crystal  space group  system  theory  remark  result
MoFePt2  P4/mmm  (110) surface, 3.8 Å film  PBEsol  doubtful  spin polarisation near the Fermi level -23.26 %
FeMn  Pm-3m  (110) surface, 5.9 Å film  r²SCAN  -  spin polarisation near the Fermi level -49.89 %
PdNi₂  P3̄m1  -  PBEsol  -  spin polarisation near the Fermi level -62.07 %; highest spin magnetic moment among all atomic sites 0.718 Bohr magnetons
HfVS₄  C2/m  sheet, 1 layer  PBE+D3(BJ)  -  spin polarisation near the Fermi level 89.68 %; highest spin magnetic moment among all atomic sites 0.961 Bohr magnetons
Co2FeAl  Fm-3m  -  PBE  doubtful: the average over energy may be far from the value at the Fermi level itself, and can even change the other way  spin polarisation near the Fermi level 3.54 %
MnS₂  Fd3̄m  Cr atom occupying a Mn lattice site (CrMn), 12.5% Cr  PBE  doubtful: the average over energy may be far from the value at the Fermi level itself, and can even change the other way  spin polarisation near the Fermi level 16.77 %
C14 Laves phase TiFe₂  -  Mo atom occupying a Fe lattice site (MoFe) (site 2 of 2), 12.5% Mo  r²SCAN  doubtful  spin polarisation near the Fermi level -1.32 %; total spin moment per cell 12.02 Bohr magnetons; highest spin magnetic moment among all atomic sites 2.514 Bohr magnetons